{"compound": "NaY(CO3)F2", "space_group": "Pnma", "method": "r²SCAN", "electrons per atom (filled shells, F 2p)": 5.6, "band centre from the valence band top (filled shells, F 2p) [eV]": -3.15}
{"compound": "Nd3RuO7", "space_group": "No. 38", "method": "HSE", "remark": "4f levels left out", "computed least direct gap [eV]": 2.53}